DFT results

Compound, Case, Theory, Remark, Nuclear quadrupole coupling constant C_Q of ¹⁷O [MHz]
amorphous InGaZnO4, "O atom (bonded to 3 In and 1 Ga; 3.43 Å from the defect) at interstitial H (charge -1; as a hydroxyl; nearest metals Ga at 2.2 Å, Ga at 2.5 Å, Ga at 2.7 Å, Zn at 2.8 Å and In at 3.0 Å)", HSE06 on r²SCAN geometries, "such values missed their lab check; a learned potential made the glass; metals trap two of the electrons, and in HSE06 such forms are almost never as stable as charge +1; includes a lasting rearrangement of the glass", -2.69